Calculated properties

| Compound | Symmetry | Case | Functional | Result | experiment |
|---|---|---|---|---|---|
| tetragonal VCuSi2 | I-4m2, #119 | - | r²SCAN | formation energy -0.2 eV/atom | - |
| tetragonal ZnSn2As2 | I4_1/amd, #141 | - | r²SCAN+rVV10 | bulk modulus 58 GPa | - |
| cubic BeWO4 (beryllium tungstate) | F-43m, #216 | - | r²SCAN | net magnetic moment 0.0 μB/atom | - |
| orthorhombic PtTiF7 | Ccce, #68 | - | r²SCAN+rVV10 | volume 15 Å³/atom | - |
| CaSi2Sb | P4/nmm | - | r²SCAN | theoretical band gap 0.0 eV | - |
| rhombohedral Al2MoSe4 | R-3, #148 | - | r²SCAN+rVV10 | volume 26 Å³/atom | - |
| hexagonal SiP2O7 (silicon pyrophosphate) | P6_3/m, #176 | - | HSE | theoretical least direct gap 8.19 eV; density 2.87 g/cm³; energy above competing phases -35 meV/atom | SiP2O7 (AIII, monoclinic, P21/c): density 3.046 g/cm³ (single crystal, X-ray density, X-ray diffraction) |
| rhombohedral AlB8 | R-3m, #166 | - | r²SCAN | density 2.88 g/cm³; energy above competing phases 298 meV/atom; cohesive energy 5.64 eV/atom; states at Fermi level 0.08 per eV per atom | - |
| Mn3PtN antiperovskite | - | - | r²SCAN | density 9.77 g/cm³; energy above competing phases -45 meV/atom; cohesive energy 4.69 eV/atom; states at Fermi level 0.35 per eV per atom | - |
| monoclinic Ba4CaGe | P2_1/m, #11 | - | r²SCAN | largest atomic moment 0.07 μB; magnetisation 0.00 T; size of the spin polarisation at Fermi level 0.00 %; lead of parallel spins over the best other order -136 meV per magnetic atom | - |
| monoclinic CoNi3Si2 | P2_1/m, #11 | - | r²SCAN | volume 11 Å³/atom | - |
| triclinic NaBi2SbO6 | P-1, #2 | spin-restricted | r²SCAN+rVV10 | density 7.67 g/cm³; cohesive energy 4.14 eV/atom | - |
| GaZr3N5 | Cmcm | - | r²SCAN | volume 12 Å³/atom | - |
| hexagonal NbMn2GaC2 | P6_3/mmc, #194 | - | r²SCAN | largest atomic moment 2.13 μB; magnetisation 0.00 T; size of the spin polarisation at Fermi level 0.00 %; lead of parallel spins over the best other order -26 meV per magnetic atom | - |
| rhombohedral Ca7B2 | R-3, #148 | - | r²SCAN | volume 35 Å³/atom | - |
| tetragonal Ni2WO5 | P4mm, #99 | - | r²SCAN+U | density 6.29 g/cm³; energy above competing phases 254 meV/atom; states at Fermi level 0.15 per eV per atom | - |